First-principles data

Crystal & Space group & Theory & Calculated DD-RSH-CAM minimum direct gap minus fundamental gap [eV] \\
\hline
KNbTe$_{2}$ & R3m, No. 160 & DD-RSH-CAM with spin-orbit coupling & 0.00 \\
Zn$_{3}$Te$_{2}$S & Cmc2$_{1}$, No. 36 & DD-RSH-CAM with spin-orbit coupling & 0.00 \\